Compound	Symmetry	Theory	Result
P63/mmc WSe2(0001) on Fm-3m Ar(111)	-	r²SCAN+rVV10	work of separation (WoS) 0.148 J/m2; shortest interatomic distance across the interface 3.85 Å; interfacial dipole 0.0720 eV
Sn$_2$Ca$_6$O	Fm-3m	HSE06 with spin-orbit coupling where it matters, over all directions	m$_e$* 0.19 m0